{"formula": "Ga4B3As7", "sg": "R3, rhombohedral", "xc": "DFT (PBEsol)", "formation energy [eV per atom]": -0.08}